Computed values

At the PET-OMat-S (machine-learned potential) level, BaAuIn3 (I4mm, tetragonal) shows an enthalpy of formation of -0.5 eV atom⁻¹.
At the DFT-HSE06 level, Nb2TiMo3 (Cmm2, orthorhombic) (remark: doubtful: it includes the strain energy of another functional's geometry) shows an enthalpy of formation of 0.0 eV atom⁻¹.
At the DFT (LDA) level, V4ZrS5Se5 (P3m1, trigonal) (remark: doubtful: it includes the strain energy of another functional's geometry) shows an enthalpy of formation of -0.9 eV atom⁻¹.
At the DFT-r2SCAN level, Ni2AuGa (P4/mmm, tetragonal) shows an enthalpy of formation of -0.2 eV atom⁻¹.
According to rMS-RPBEl, WPt3 (I4/mmm, tetragonal) has an enthalpy of formation of -0.3 eV atom⁻¹.
According to PET-OMat-S (machine-learned potential), CaYAg2Ga4 (Amm2) has an enthalpy of formation of -0.4 eV atom⁻¹.
According to DFT-HSE06, BeZn3Te4 (P-43m, cubic) has an enthalpy of formation of -0.6 eV atom⁻¹.
According to DFT (LDA), ordered Si0.25Ge0.75S2 (P1, triclinic) (remark: doubtful: it includes the strain energy of another functional's geometry) has an enthalpy of formation of -0.5 eV atom⁻¹.
At the DFT-PBEsol level, Pd3PtAu2In6 (Immm, orthorhombic) shows an enthalpy of formation of -0.4 eV atom⁻¹.
According to DFT-r2SCAN, NbRhIr2 (P4/mmm) has an enthalpy of formation of -0.6 eV atom⁻¹.
According to DFT-r2SCAN, In2Ga3N5 (I-4m2) has an enthalpy of formation of -0.4 eV atom⁻¹.
At the DFT-r2SCAN level, Sn2Cd3S2Te3 (R-3m) (remark: doubtful: the cell's symmetry or starting geometry may have kept it from a lower structure) shows an enthalpy of formation of -0.4 eV atom⁻¹.
At the r2SCAN-L level, Y2WMo (P4mm) (remark: doubtful: it includes the strain energy of another functional's geometry) shows an enthalpy of formation of 0.2 eV atom⁻¹.
According to MS0, ScTi4Cu (P4/mmm) has an enthalpy of formation of 0.0 eV atom⁻¹.
According to DFT-PBEsol, Zr3NbAl2C2 (P3m1) has an enthalpy of formation of -0.7 eV atom⁻¹.
At the SevenNet-l3i5 (machine-learned potential) level, Mg2ThS4 (Cmmm, orthorhombic) shows an enthalpy of formation of -1.5 eV atom⁻¹.